The band of the Si-O stretch of O bonded to Hf and Si (mixed with the Hf-O stretch of O bonded to Hf and Si; one mode per cell) at the reacting site after the step O-Hf(C5H5)(NMe2)2* → O-HfH(C5H5)(NMe2)* + MeN=CH2 (earlier: HfCp(NMe2)3 binds at O-H and loses NMe2 as HNMe2) on SiO2(101) (α-cristobalite, 4.9 single silanols/nm²) (1.6 nm² cell) was studied in r2SCAN+rVV10 (remark: not checked against measurements; the product may have lower forms), where its infrared intensity (per cell, field normal to the surface) equals 420 km/mol.